We ran r2SCAN on fcc Cu(111) under a thin melt-quenched SiC layer (layer of 43 atoms per nm², mean of 2 samples, 89 Å² surface cell) (remark: a learned potential made the layer) and found that its mean Cu–C bond distance across the interface between added atoms and substrate is 2.14 Å and its mean Cu–Si bond distance across the interface between added atoms and substrate is 2.48 Å.